Task: estimate the HSE result for Ca4RuIrRh2N4 (No. 69).
Answer: density of states within about 0.4 eV of the Fermi energy 0.334 states/eV per atom, highest phonon frequency at q = 0 for the cell used in the calculation 805.1 cm-1 and mixing enthalpy with respect to Pmmm Ca2IrRhN2 and Pmmm Ca2RuRhN2 1.444 meV per atom

Q: What does rev-vdW-DF2 give for WTiSe3Te (No. 156) (-1.5% biaxial strain in the (0001) plane)?
A: The density of states within about 0.4 eV of the Fermi energy is 0.431 states/eV per atom, the total energy per atom referenced to zero strain is 5.130 meV per atom and the average in-plane stress (tensile positive) is -2.315 GPa.

Task: estimate the HISS result for Co2CuAl2 (No. 8).
Answer: density of states within about 0.4 eV of the Fermi energy 0.232 states/eV per atom, spin polarization around the Fermi energy -1.71 % and largest local spin magnetic moment μ_spin 1.920 Bohr magnetons

Q: What does GGA-PBEsol give for HfTaPt10 (No. 12) (-3% biaxial strain in the (001) plane)?
A: The density of states within about 0.4 eV of the Fermi energy is 0.715 states/eV per atom and the average in-plane stress (tensile positive) is -11.26 GPa.

Task: estimate the rVV10 result for ZrTi2SnS8 (P2/m).
Answer: density of states within about 0.4 eV of the Fermi energy 0.165 states/eV per atom, Voigt–Reuss–Hill shear modulus 21.99 GPa, isotropic Young's modulus in the Voigt–Reuss–Hill (VRH) scheme 55.59 GPa and Voigt-Reuss-Hill Poisson ratio ν_VRH 0.264

Q: What does r²SCAN give for CoNi3Cu2Sn2 (No. 69)?
A: The density of states within about 0.4 eV of the Fermi energy is 0.494 states/eV per atom, the highest phonon frequency at q = 0 for the cell used in the calculation is 266.9 cm-1 and the mixing enthalpy with respect to P4/mmm Ni2CuSn and P4/mmm Co2CuSn is 16.50 meV per atom.

Q: What does HSE give for Au3Co2NiO6 (No. 12) (remark: not the ground state)?
A: The density of states within about 0.4 eV of the Fermi energy is 0.096 states/eV per atom, the spin polarization around the Fermi energy is 8.97 % and the largest local spin magnetic moment μ_spin is 1.691 Bohr magnetons.

Q: What does HSE12s+SOC give for TiZrGe (No. 129)?
A: The density of states within about 0.4 eV of the Fermi energy is 0.703 states/eV per atom.

Q: What does HISS give for HfFe2Pd9 (No. 164) (remark: not the ground state)?
A: The density of states within about 0.4 eV of the Fermi energy is 0.263 states/eV per atom, the spin polarization around the Fermi energy is -7.35 %, the largest local spin magnetic moment μ_spin is 3.994 Bohr magnetons and the mixing enthalpy with respect to Pm-3m FePd3 and Pm-3m HfPd3 is -2.198 meV per atom.

Q: What does r2SCAN+SOC give for VSn (I4/mmm)?
A: The density of states within about 0.4 eV of the Fermi energy is 0.692 states/eV per atom.

Q: What does LDA give for hcp Li (P63/mmc)?
A: The density of states within about 0.4 eV of the Fermi energy is 0.467 states/eV per atom.

Q: What does r2SCAN+SOC give for VMoSi4C6 (No. 156)?
A: The density of states within about 0.4 eV of the Fermi energy is 0.322 states/eV per atom.

Q: What does r²SCAN give for lanthanum ditelluride (LaTe2) (No. 59) (on the lattice of LaSe2)?
A: The density of states within about 0.4 eV of the Fermi energy is 0.174 states/eV per atom.

Q: What does SCAN+rVV10 give for Ti6PdPt (No. 200)?
A: The density of states within about 0.4 eV of the Fermi energy is 1.179 states/eV per atom and the mixing enthalpy with respect to Pm-3n Ti3Pt and Pm-3n Ti3Pd is 2.196 meV per atom.

Task: estimate the GGA-PBEsol result for W3MoGeSi7 (P4mm).
Answer: density of states within about 0.4 eV of the Fermi energy 0.128 states/eV per atom, Voigt–Reuss–Hill shear modulus 189.1 GPa, isotropic Young's modulus in the Voigt–Reuss–Hill (VRH) scheme 442.3 GPa, C11 418.8 GPa, C12 129.7 GPa and C13 99.13 GPa

Task: estimate the LDA result for Fe2PdAl3 (No. 164).
Answer: density of states within about 0.4 eV of the Fermi energy 0.799 states/eV per atom

Q: What does r²SCAN give for Mn3W3Si2 (R32)?
A: The density of states within about 0.4 eV of the Fermi energy is 0.794 states/eV per atom, the Voigt–Reuss–Hill shear modulus is 133.2 GPa, the isotropic Young's modulus in the Voigt–Reuss–Hill (VRH) scheme is 346.0 GPa, the highest phonon frequency at q = 0 for the cell used in the calculation is 359.9 cm-1, the Voigt-Reuss-Hill Poisson ratio ν_VRH is 0.298 and the polycrystalline longitudinal sound velocity is 6.088 km s⁻¹.

Q: What does r²SCAN give for FeSi-type PtAl?
A: The density of states within about 0.4 eV of the Fermi energy is 0.221 states/eV per atom.

Q: What does LDA give for Ca2AlF8 (No. 12) (+4.5% shear strain between [100] and [010])?
A: The density of states within about 0.4 eV of the Fermi energy is 1.070 states/eV per atom.

Task: estimate the r2SCAN+rVV10 result for SnPbGe2Te6 (No. 149).
Answer: density of states within about 0.4 eV of the Fermi energy 0.304 states/eV per atom and highest phonon frequency at q = 0 for the cell used in the calculation 271.8 cm-1

Q: What does GGA-PBEsol give for ordered CuTi2Sb0.5P2.5 (No. 42)?
A: The density of states within about 0.4 eV of the Fermi energy is 0.597 states/eV per atom and the highest phonon frequency at q = 0 for the cell used in the calculation is 355.4 cm-1.

Task: estimate the GGA-PBEsol result for ordered Nb3Mo1.5W0.5 (No. 38).
Answer: density of states within about 0.4 eV of the Fermi energy 0.834 states/eV per atom, Voigt–Reuss–Hill shear modulus 76.08 GPa, isotropic Young's modulus in the Voigt–Reuss–Hill (VRH) scheme 205.0 GPa, highest phonon frequency at q = 0 for the cell used in the calculation 243.7 cm-1, mixing enthalpy with respect to I4/mmm Nb3Mo2 and I4/mmm Nb3W2 0.350 meV per atom and Voigt-Reuss-Hill Poisson ratio ν_VRH 0.347

Task: estimate the optPBE-vdW result for Mg3Cu6Al2Ga (No. 12).
Answer: density of states within about 0.4 eV of the Fermi energy 0.269 states/eV per atom and mixing enthalpy with respect to P4/mmm MgCu2Ga and P4/mmm MgCu2Al 4.122 meV per atom

Task: estimate the SCAN+rVV10 result for CdPbGeO4 (No. 26).
Answer: density of states within about 0.4 eV of the Fermi energy 0.103 states/eV per atom